Computed values

mBEEF run on rhombohedral Cd1 O4 U1 (space group No. 166), under biaxial strain of +4.5% in the (0001) plane, other dimensions fixed finished: hole mass (harmonic mean over directions) = 2.206 m_e, energy relative to the unstrained cell = 47.57 meV/atom, mean in-plane stress, positive in tension = 12.02 GPa
HLE17 run on tetragonal Ag1 Al3 P2 Se2 (space group No. 115) (remark: doubtful) finished: hole mass (harmonic mean over directions) = 1.205 m_e
AM05 run on Y2ScInN4 (space group I-4m2) finished: hole mass (harmonic mean over directions) = 0.420 m_e, median energy of the optical transitions = 4.246 eV
PBEsol run on triclinic Ca1 Mg1 O4 (space group No. 2), P-1 ordering, 58% unlike pairs finished: hole mass (harmonic mean over directions) = 2.051 m_e, energy relative to the P21/c order = 13.21 meV/atom
r2SCAN run on orthorhombic Cs3 H4 Na1 Pd2 (space group No. 38) (remark: doubtful) finished: hole mass (harmonic mean over directions) = 1.565 m_e
AK13 run on monoclinic tritin tetroxide (space group No. 14), -1.5% strain applied along the [001] axis finished: hole mass (harmonic mean over directions) = 3.516 m_e
r2SCAN run on hexagonal Br2 I1 Tl1 (space group No. 194) finished: hole mass (harmonic mean over directions) = 1.781 m_e, elastic constant C11 = 9.65 GPa, elastic constant C12 = 8.33 GPa, elastic constant C13 = 12.77 GPa, elastic constant C33 = 25.23 GPa
PBEsol+SOC run on rhombohedral nickel monoxide (space group No. 166), +0.75% strain applied along the [1-100] axis (remark: doubtful) finished: hole mass (harmonic mean over directions) = 0.889 m_e; vs lab value: unstrained NiO (rocksalt, Fm-3m): hole mass 6 m_e